Calculated properties

* Y2IrZnC (P4/mmm): DFT (r2SCAN) electrons per atom (filled shells, C 2p) 3.3, band centre from the Fermi level (filled shells, C 2p) -4.43 eV
* Zr2TaCu6 (P6/mmm): DFT (r2SCAN) absorption of a small sphere in water (400 to 700 nm) 12 μm²/μm³, absorption of a small sphere in water (700 to 1350 nm) 4.1 μm²/μm³
* BaAu4Bi4 (P4_2/nmc): r²SCAN+rVV10 field gradient Vzz (Ba) -2.73 ×10²¹ V/m², field gradient's asymmetry (Ba) 0.00, quadrupole coupling size (Ba) 15.6 MHz, highest NQR line (Ba) 7.78 MHz, field gradient Vzz (Bi) 35.4 ×10²¹ V/m², field gradient's asymmetry (Bi) 0.39
* Nb2Co3Ga2 (R3m): DFT (r2SCAN) mean Bader charge (Nb) 1.15 e, mean Bader charge (Co) -0.72 e, mean Bader charge (Ga) -0.08 e
* SrGeTeO6 (P312): DFT (r2SCAN) electron density of states mass 0.49 m_e, effective density of conduction states at 300 K 8.6e+18 per cm³, distance to the next conduction band 2.82 eV, hole mass 8.0 m_e, hole density of states mass 22 m_e, effective density of valence states at 300 K 2.5e+21 per cm³
* SrAl2 (Imma): DFT (r2SCAN) permittivity at 633 nm (ε1) 11, permittivity at 633 nm (ε2) 32
* Mn4Co2GeSi (P-4m2): DFT (r2SCAN) states at the Fermi level per eV per atom of its element (Mn 3d) 0.23, states at the Fermi level per eV per atom of its element (Co 3d) 0.32, states at the Fermi level per eV per atom of its element (Ge 4s) 0.012, states at the Fermi level per eV per atom of its element (Ge 4p) 0.079, states at the Fermi level per eV per atom of its element (Si 3p) 0.075
* Rb2KVS4 (Pmmn): r²SCAN+rVV10 quadrupole coupling size (K) 1.32 MHz, highest NQR line (K) 0.661 MHz, field gradient Vzz (V) 1.19 ×10²¹ V/m², field gradient's asymmetry (V) 0.49, quadrupole coupling size (V) 1.49 MHz, highest NQR line (V) 0.311 MHz